## InGaZnO4 (amorphous), O atom (bonded to 2 In and 1 Ga; 2.90 Å from the defect) at interstitial H (charge -1; as H on metal; nearest metals In at 1.8 Å, In at 2.0 Å, Ga at 3.0 Å, Ga at 3.0 Å and In at 3.1 Å)
HSE06 on r²SCAN geometries results
remark: such values missed their lab check; a learned potential made the glass; usually not the lowest form at this charge; includes a lasting rearrangement of the glass
¹⁷O NMR quadrupolar coupling parameter C_Q: 5.18 MHz